DFT results

compound & case & method & remark & result \\
\hline
amorphous InGaO_x (In/Ga = 1/5) & O atom (bonded to 1 In and 2 Ga; 2.55 Å from the defect) at interstitial H (charge -1; as H on metal; nearest metals Ga at 1.6 Å, In at 2.1 Å, Ga at 3.0 Å, Ga at 3.0 Å and Ga at 3.3 Å) & HSE06 on r2SCAN geometries & such values missed their lab check; a learned potential made the glass; usually not the lowest form at this charge & ¹⁷O quadrupolar coupling constant C_Q 5.44 MHz \\
amorphous InGaO_x (In/Ga = 2/1) & O atom (bonded to 3 In; 3.50 Å from the defect) at interstitial H (charge +1; as a hydroxyl; nearest metals In at 2.3 Å, Ga at 2.4 Å, Ga at 2.7 Å, In at 3.0 Å and In at 3.2 Å) & LAK on r2SCAN geometries & such values missed their lab check; a learned potential made the glass & ¹⁷O quadrupolar coupling constant C_Q 5.10 MHz \\
amorphous InZnO_x (In/Zn = 1/2) & O atom (bonded to 4 Zn; 3.54 Å from the defect) at an O vacancy (charge +2; the missing O was bonded to 3 Zn; nearest metals Zn at 2.1 Å, Zn at 2.2 Å, Zn at 2.8 Å, Zn at 2.8 Å and Zn at 3.2 Å) & DFT (r2SCAN) & such values missed their lab check; a learned potential made the glass & ¹⁷O quadrupolar coupling constant C_Q 2.34 MHz; asymmetry parameter η of the electric field gradient tensor 0.76 \\
amorphous In-Zn oxide (In:Zn = 5:1) & O atom (bonded to 3 In at 2.13 to 2.17 Å), defect-free, quenched sample 6 & HSE06 on r2SCAN geometries & such values missed their lab check; a learned potential made the glass & ¹⁷O quadrupolar coupling constant C_Q 3.24 MHz \\
amorphous InGaO_x (In/Ga = 3/1) & O atom (bonded to 3 In; to 3 In and 1 Ga without the defect; 3.95 Å from the defect) at an O vacancy (charge +2; the missing O was bonded to 3 In and 1 Ga; nearest metals In at 2.1 Å, In at 2.2 Å, In at 2.6 Å, Ga at 2.6 Å and In at 3.6 Å) & DFT (r2SCAN) & such values missed their lab check; a learned potential made the glass & ¹⁷O quadrupolar coupling constant C_Q 3.89 MHz; asymmetry parameter η of the electric field gradient tensor 0.56 \\
amorphous GaZnO_x (Ga/Zn = 1/1) & O atom (bonded to 1 Ga and 3 Zn at 1.87 to 2.11 Å), quenched, defect-free, sample ID 7 & DFT (r2SCAN) & such values missed their lab check; a learned potential made the glass & ¹⁷O quadrupolar coupling constant C_Q 2.34 MHz; asymmetry parameter η of the electric field gradient tensor 0.38 \\
amorphous GaZnO_x (Ga/Zn = 5/1) & O atom (bonded to 2 Ga and 1 Zn; 3.07 Å from the defect) at interstitial H (charge -1; as a hydroxyl; nearest metals Ga at 2.5 Å, Ga at 2.5 Å, Ga at 2.5 Å, Zn at 2.6 Å and Ga at 3.2 Å) & DFT (r2SCAN) & such values missed their lab check; a learned potential made the glass; metals trap two of the electrons & ¹⁷O quadrupolar coupling constant C_Q 5.53 MHz; asymmetry parameter η of the electric field gradient tensor 0.36 \\
In-Ga-Zn oxide (amorphous, 3:2:1 metal atomic ratio) & O atom (bonded to 4 In at 2.09 to 2.25 Å), quenched, defect-free, sample ID 6 & HSE06 on r2SCAN geometries & such values missed their lab check; a learned potential made the glass & ¹⁷O quadrupolar coupling constant C_Q -1.65 MHz \\
amorphous Ga-Zn oxide (Ga:Zn = 2:1) & O atom (bonded to 2 Ga and 1 Zn; 3.56 Å from the defect) at interstitial H (charge -1; as a hydroxyl; nearest metals Ga at 2.4 Å, Zn at 2.5 Å, Zn at 3.1 Å, Ga at 3.1 Å and Zn at 3.2 Å) & DFT (r2SCAN) & such values missed their lab check; a learned potential made the glass; it may ionize in a larger cell; metals trap two of the electrons & ¹⁷O quadrupolar coupling constant C_Q 5.22 MHz; asymmetry parameter η of the electric field gradient tensor 0.67 \\
amorphous InZnO_x (In/Zn = 2/1) & O atom (bonded to 3 In and 1 Zn; 3.85 Å from the defect) at interstitial H (charge +1; as a hydroxyl; nearest metals In at 2.7 Å, In at 2.8 Å, Zn at 2.8 Å, In at 2.9 Å and In at 3.1 Å) & DFT (r2SCAN) & such values missed their lab check; a learned potential made the glass & ¹⁷O quadrupolar coupling constant C_Q -1.21 MHz; asymmetry parameter η of the electric field gradient tensor 0.87 \\
In-Ga-Zn oxide (amorphous, 1:4:1 metal atomic ratio) & O atom (bonded to 3 Ga; 3.27 Å from the defect) at an O vacancy holding one H (charge +1; as H on metal; the missing O was bonded to 1 In, 1 Ga and 1 Zn; nearest metals Ga at 2.1 Å, Zn at 2.1 Å, In at 2.7 Å, Ga at 2.7 Å and Zn at 3.1 Å) & DFT (r2SCAN) & such values missed their lab check; a learned potential made the glass & ¹⁷O quadrupolar coupling constant C_Q 3.50 MHz; asymmetry parameter η of the electric field gradient tensor 0.82 \\
In-Ga-Zn oxide (amorphous, 1:3:6 metal atomic ratio) & O atom (bonded to 4 Zn; 3.98 Å from the defect) at interstitial H (charge -1; as a hydroxyl; nearest metals Ga at 2.3 Å, Zn at 2.3 Å, Zn at 2.6 Å, Zn at 2.7 Å and Zn at 2.8 Å) & DFT (r2SCAN) & such values missed their lab check; a learned potential made the glass; metals trap two of the electrons, and in HSE06 such forms are almost never as stable as charge +1 & ¹⁷O quadrupolar coupling constant C_Q 1.53 MHz; asymmetry parameter η of the electric field gradient tensor 0.76 \\
amorphous In-Ga-Zn oxide (In:Ga:Zn = 2:3:1) & O atom (bonded to 2 In, 1 Ga and 1 Zn at 1.83 to 2.22 Å), defect-free, quenched sample 8 & HSE06 on r2SCAN geometries & such values missed their lab check; a learned potential made the glass; the sign means little, as η is near 1 & ¹⁷O quadrupolar coupling constant C_Q 2.44 MHz \\